DFT results

- rhombohedral KLiTlP [R3m, #160]: GGA-PBEsol electron band mass 0.33 m0
- cubic MgNbFeAl [F-43m, #216], on the lattice of MgNbRuAl: N12 electron band mass 0.41 m0